Computed values

Mg3BN3 (P4/mmm) / hybrid DFT (HSE06) / electronic permittivity 4.37 / refractive index 2.09 / birefringence 0.199 / reflectance below the gap 0.124 / electronic polarisability 9.42 Å³ per formula unit